Calculated properties

formula & case & method & remark & result \\
\hline
MgZnO2 (Pmc21) with Ce on 12.5% of the Zn sites (2.6×10²¹ cm⁻³) & ordered alloy, periodic array of neutral dopants, at the undoped r2SCAN lattice, no spin-orbit coupling & LAK on r²SCAN geometries & not checked against measurements; one dopant per cell can't show mixed charge states & free-electron count per dopant 1 \\
BAs:C (F-43m, [C] = 2.3×10²¹ cm⁻³, 6.25% of the B sublattice) & neutral dopants in a periodic supercell, undoped r2SCAN lattice parameters, without SOC & TASK on r²SCAN geometries & not checked against measurements & free-electron count per dopant 1 \\
Zr-substituted α-Ga2O3 (R-3c, 1.56% Zr on the Ga site, 6.5×10²⁰ cm⁻³) & neutral dopants in a periodic supercell, undoped r2SCAN lattice parameters, without SOC & r2SCAN & not checked against measurements & free-electron count per dopant 1 \\
MgZnO2 (Pmc21) with Sb on 3.12% of the Mg sites (6.6×10²⁰ cm⁻³) & ordered alloy, periodic array of neutral dopants, at the undoped r2SCAN lattice, no spin-orbit coupling & TASK on r²SCAN geometries & not checked against measurements; one dopant per cell can't show mixed charge states & free-electron count per dopant 1 \\
InAlP2 in space group P-4m2 doped to 3.4×10²⁰ cm⁻³ with Te on the P sublattice (1.56% of sites) & ordered-alloy model without spin-orbit coupling, periodic arrangement of neutral dopant atoms, undoped bulk r2SCAN cell dimensions & TASK on r²SCAN geometries & not checked against measurements & free-electron count per dopant 1 \\
GaAlAs2 (P-4m2) with Te on 3.12% of the As sites (6.8×10²⁰ cm⁻³) & ordered alloy, periodic array of neutral dopants, at the undoped r2SCAN lattice, no spin-orbit coupling & LAK on r²SCAN geometries & not checked against measurements & free-electron count per dopant 1 \\
Ia-3 phase of In2O3 with antimony incorporated at 3.12% of its indium sites (9.5×10²⁰ dopants per cm³) & periodic neutral impurity centers of point group -3, first coordination shell of 6 O, pristine r2SCAN lattice vectors, non-SOC calculation & HSE06 on r²SCAN geometries & not checked against measurements; another form is close in energy, and other methods may prefer it & free-electron count per dopant 2 \\
cubic SrTiO3 (Pm-3m) doped with W on 6.25% of the Ti sites (1.0×10²¹ cm⁻³) & neutral dopants in a periodic supercell, undoped r2SCAN lattice parameters, without SOC & TASK on r²SCAN geometries & not checked against measurements & free-electron count per dopant 2 \\
cubic SrTiO3 (Pm-3m) doped with Sb on 12.5% of the Ti sites (2.1×10²¹ cm⁻³) & neutral dopants in a periodic supercell, undoped r2SCAN lattice parameters, without SOC & LAK on r²SCAN geometries & not checked against measurements; forms that distort the whole host were lower & free-electron count per dopant 1 \\
InGaZnO4 (space group R3m) with 6.25% Sc substitution on the Zn sublattice (7.7×10²⁰ cm⁻³) & layered Ga/Zn ordering, periodically repeated neutral impurities, r2SCAN lattice of the pure host crystal, spin-orbit coupling not included & LAK on r²SCAN geometries & not checked against measurements & free-electron count per dopant 1 \\
cubic BN (F-43m) doped with S on 1.56% of the N sites (1.3×10²¹ cm⁻³) & neutral dopants in a periodic supercell, undoped r2SCAN lattice parameters, without SOC & HSE06 on r²SCAN geometries & not checked against measurements & free-electron count per dopant 1; calculated Eg (undoped host) 5.786 eV \\
ZnSe:Br (F-43m, N_Br = 6.9×10²⁰ cm⁻³, 3.12% of Se sites) & neutral dopants in a periodic supercell, undoped r2SCAN lattice parameters, without SOC & LAK on r²SCAN geometries & not checked against measurements & free-electron count per dopant 1 \\
Br-substituted In2O3 (Ia-3, 4.17% of the O sublattice, dopant concentration 1.9×10²¹ cm⁻³) & neutral dopants in a periodic supercell, undoped r2SCAN lattice parameters, without SOC & TASK on r²SCAN geometries & not checked against measurements & free-electron count per dopant 1 \\
I-doped ZnO (P63mc, 6.25% of O sites substituted, 2.6×10²¹ cm⁻³) & neutral dopants in a periodic supercell, undoped r2SCAN lattice parameters, without SOC & LAK on r²SCAN geometries & not checked against measurements; the structure may be peculiar to so small a cell & free-electron count per dopant 1 \\
γ-InSe (R3m) with Cl on 6.25% of the Se sites (1.1×10²¹ cm⁻³) & bulk layered crystal, periodic array of neutral dopants, site beside 3 In (in its layer's upper half, along z), at the undoped r2SCAN+rVV10 lattice, no spin-orbit coupling & r²SCAN on r²SCAN+rVV10 geometries & not checked against measurements; one dopant per cell can't show mixed charge states & free-electron count per dopant 1 \\
Ia-3 phase of In2O3 with chlorine incorporated at 1.04% of its oxygen sites (4.8×10²⁰ dopants per cm³) & neutral dopants in a periodic supercell, undoped r2SCAN lattice parameters, without SOC & LAK on r²SCAN geometries & not checked against measurements & free-electron count per dopant 1 \\